DFT results

formula, system, functional, remark, result
"a rearranged form of fluorinated α-Al2O3(1-102), with terminal F and bridging F, after adsorbing 3.3 HF per nm²", 1.22 nm² cell, r2SCAN+rVV10, "a rebuilt layer, which a real surface needn't reach", "mean Bader charge before the modification (lifted surface Al bonded to 1 F of the added atoms) 2.62 e; mean Bader charge after the modification (lifted surface Al bonded to 1 F of the added atoms) 2.63 e; mean length of the intact back bonds to F, O before the modification (lifted surface Al bonded to 1 F of the added atoms) 1.809 Å; mean length of the intact back bonds to F, O after the modification (lifted surface Al bonded to 1 F of the added atoms) 1.817 Å"
"S-covered Ru(10-10) at a coverage of 8.7 S atoms/nm², starting from the clean surface", 0.92 nm² cell, r2SCAN+rVV10, r2SCAN+rVV10's magnetism here may be an artefact, mean Bader charge before the modification (surface Ru bonded to 1 S of the added atoms) -0.03 e; mean Bader charge after the modification (surface Ru bonded to 1 S of the added atoms) 0.14 e; mean length of the intact back bonds to Ru before the modification (surface Ru bonded to 1 S of the added atoms) 2.642 Å; mean length of the intact back bonds to Ru after the modification (surface Ru bonded to 1 S of the added atoms) 2.650 Å
"HBr-covered tetragonal SrTiO3(001), SrO-terminated, at 5.0 HBr per nm², starting from the bare surface", 1.21 nm² cell, r2SCAN+rVV10, "a rebuilt layer, which a real surface needn't reach", mean Bader charge before the modification (lifted surface Sr bonded to 4 Br of the added atoms) 1.61 e; mean Bader charge after the modification (lifted surface Sr bonded to 4 Br of the added atoms) 1.58 e; mean length of the intact back bonds to O before the modification (lifted surface Sr bonded to 4 Br of the added atoms) 2.754 Å; mean length of the intact back bonds to O after the modification (lifted surface Sr bonded to 4 Br of the added atoms) 2.462 Å
"O-covered Rh(111) at a coverage of 16.1 O atoms/nm², starting from the clean surface", 0.75 nm² cell, r2SCAN+rVV10, r2SCAN+rVV10's magnetism here may be an artefact, mean Bader charge before the modification (surface Rh bonded to 3 O of the added atoms) -0.05 e; mean Bader charge after the modification (surface Rh bonded to 3 O of the added atoms) 0.74 e; mean length of the intact back bonds to Rh before the modification (surface Rh bonded to 3 O of the added atoms) 2.668 Å; mean length of the intact back bonds to Rh after the modification (surface Rh bonded to 3 O of the added atoms) 2.709 Å